Simulation summary

Crystal	Symmetry	System	Theory	Remark	Result
ilmenite-type zinc metagermanate	-	+3% [1-100]/[0001] shear strain	r²SCAN	-	strain energy E_s 0.874 meV/atom; shear stress component 1.012 GPa
BaGe3Te4	Pm	under biaxial strain of +0.75% in the (100) plane	PET-OMat-S (machine-learned potential)	-	strain energy E_s 0.550 meV/atom; direction-averaged in-plane stress σ_ip (positive for tension) 0.370 GPa
NiRh7Pd2	C2	+1.6% biaxial strain in the (001) plane	PET-OMat-S (machine-learned potential)	-	strain energy E_s 9.217 meV/atom; direction-averaged in-plane stress σ_ip (positive for tension) 6.338 GPa
inverse spinel dimagnesium titanate	Imma	under biaxial strain of -3% in the (010) plane	PBEsol	-	strain energy E_s 19.25 meV/atom; direction-averaged in-plane stress σ_ip (positive for tension) -9.545 GPa
intermetallic MnNi5	P-62m	under biaxial strain of -1.5% in the (0001) plane	HSE12s	doubtful	strain energy E_s 5.274 meV/atom; direction-averaged in-plane stress σ_ip (positive for tension) -4.213 GPa
rocksalt cadmium monoxide	-	under uniaxial strain of -4.5% in the [001] direction, other dimensions fixed	MACE-MPA-0 (machine-learned potential)	-	strain energy E_s 18.55 meV/atom; uniaxial tensile stress (negative in compression) -10.60 GPa
wurtzite indium monoarsenide	P63mc	under uniaxial strain of +2% in the [0001] direction	PBEsol	-	strain energy E_s 3.073 meV/atom; uniaxial tensile stress (negative in compression) 1.904 GPa
intermetallic FePt2Ni	P4/mmm	under uniaxial strain of +0.5% in the [100] direction	MACE-MPA-0 (machine-learned potential)	-	strain energy E_s 0.212 meV/atom; uniaxial tensile stress (negative in compression) 0.963 GPa
CoCuAl2	I4/mmm	+2% uniaxial strain along [110], other dimensions held	PET-OMAD-S (machine-learned potential)	-	strain energy E_s 2.700 meV/atom; uniaxial tensile stress (negative in compression) 3.527 GPa
α-trisilicon tetranitride	-	+5.4% [0001]/[11-20] shear strain	r²SCAN	-	strain energy E_s 13.14 meV/atom; shear stress component 7.484 GPa
FeCo3Ni4	Immm	+0.8% biaxial strain in the (100) plane	EAM (force field)	-	strain energy E_s 0.746 meV/atom; direction-averaged in-plane stress σ_ip (positive for tension) 1.182 GPa
intermetallic LaNiSn2	Cmcm	under biaxial strain of +0.8% in the (001) plane	PET-OMat-S (machine-learned potential)	-	strain energy E_s 1.157 meV/atom; direction-averaged in-plane stress σ_ip (positive for tension) 0.971 GPa
GaAl4N2P3	R3m	under biaxial strain of -1.6% in the (10-10) plane	BEEF-vdW	-	strain energy E_s 5.496 meV/atom; direction-averaged in-plane stress σ_ip (positive for tension) -3.307 GPa
uranium cobalt silicide (UCo2Si2)	Fmmm	under biaxial strain of +1% in the (001) plane	MACE-MPA-0 (machine-learned potential)	-	strain energy E_s 1.888 meV/atom; direction-averaged in-plane stress σ_ip (positive for tension) 2.056 GPa
intermetallic Hf5Zn3	P4/mmm	-3% (001) biaxial strain, out-of-plane dimension fixed	r²SCAN	doubtful	strain energy E_s 31.16 meV/atom
GaVO4	Cmcm	+1.5% uniaxial strain along [100], other dimensions held	PBEsol	-	strain energy E_s 1.823 meV/atom; uniaxial tensile stress (negative in compression) 3.821 GPa
Ga2Al4N3As3	P3m1	under uniaxial strain of +0.8% in the [1-100] direction	PET-OMAD-S (machine-learned potential)	-	strain energy E_s 0.256 meV/atom; uniaxial tensile stress (negative in compression) 0.608 GPa
HfNiGa	P-62m	+1% uniaxial strain along [0001]	r²SCAN	doubtful: the k-mesh, or the interpolation on it, may be too coarse	strain energy E_s 0.734 meV/atom; uniaxial tensile stress (negative in compression) 1.359 GPa
intermetallic RhPt3	Pm-3m	+2.4% (001) biaxial strain, out-of-plane dimension fixed	PET-OMat-S (machine-learned potential)	-	strain energy E_s 25.82 meV/atom; direction-averaged in-plane stress σ_ip (positive for tension) 10.67 GPa
tantalum selenide (Ta2Se5)	Pmmn	under biaxial strain of -1% in the (001) plane	PET-MAD-S 1.6+D3(BJ) (machine-learned potential)	-	strain energy E_s 1.534 meV/atom; direction-averaged in-plane stress σ_ip (positive for tension) -0.748 GPa
wurtzite InP	P63mc	+0.75% shear strain between [0001] and [1-100]	SevenNet-l3i5 (machine-learned potential)	-	strain energy E_s 0.143 meV/atom; shear stress component 0.241 GPa
intermetallic NbWMn4	P-3m1	under biaxial strain of +2% in the (0001) plane	r²SCAN	-	strain energy E_s 13.99 meV/atom; direction-averaged in-plane stress σ_ip (positive for tension) 8.975 GPa
intermetallic TaMoCo4Al2	P4/mmm	under biaxial strain of -0.75% in the (001) plane	EAM (force field)	-	strain energy E_s 0.084 meV/atom; direction-averaged in-plane stress σ_ip (positive for tension) -0.115 GPa
barium tetragermanate (BaGe4O9)	P321	under biaxial strain of -0.8% in the (11-20) plane	MACE-MPA-0 (machine-learned potential)	-	strain energy E_s 0.893 meV/atom; direction-averaged in-plane stress σ_ip (positive for tension) -1.301 GPa
Ag2ZnSiSe2Te2	C2	under uniaxial strain of +1% in the [100] direction	PET-MAD-S 1.6 (machine-learned potential)	-	strain energy E_s 0.368 meV/atom; uniaxial tensile stress (negative in compression) 0.443 GPa
MgZnSe2	P-6m2	+2% uniaxial strain along [0001]	PET-MAD-S 1.6+D3(BJ) (machine-learned potential)	-	strain energy E_s 1.716 meV/atom; uniaxial tensile stress (negative in compression) 1.131 GPa
Cd4Zn2S3Te3	Cm	+1% (001) biaxial strain, out-of-plane dimension fixed	r²SCAN	-	strain energy E_s 1.785 meV/atom; direction-averaged in-plane stress σ_ip (positive for tension) 1.187 GPa
gold bismuth telluride (AuBiTe)	C2/c	under biaxial strain of +1.6% in the (001) plane	r2SCAN+D3(BJ)-ATM	-	strain energy E_s 3.684 meV/atom; direction-averaged in-plane stress σ_ip (positive for tension) 1.218 GPa
calcium nickel arsenide (CaNi2As2)	P4/nmm	-4.5% (001) biaxial strain, out-of-plane dimension fixed	PET-OMAD-S (machine-learned potential)	-	strain energy E_s 50.03 meV/atom; direction-averaged in-plane stress σ_ip (positive for tension) -12.45 GPa
NiRu3Co2	Amm2	+4.5% biaxial strain in the (100) plane	PET-OMat-S (machine-learned potential)	-	strain energy E_s 60.52 meV/atom; direction-averaged in-plane stress σ_ip (positive for tension) 16.04 GPa
MnCo	Pm-3m	+1.5% uniaxial strain along [001]	MEAM (force field)	-	strain energy E_s 0.020 meV/atom; uniaxial tensile stress (negative in compression) -0.010 GPa
strontium palladium oxide (SrPd4O8)	R-3m	under biaxial strain of +1.5% in the (0001) plane	BEEF-vdW	-	strain energy E_s 4.057 meV/atom; direction-averaged in-plane stress σ_ip (positive for tension) 2.720 GPa